DFT results

rhombohedral TiVB2C (R-3m); DFT-r2SCAN; shear modulus μ: 234 GPa; tensile modulus: 546 GPa